According to r2SCAN and r2SCAN+rVV10, HgCd3Te4 (I-42m) has a static dielectric constant of 12.9.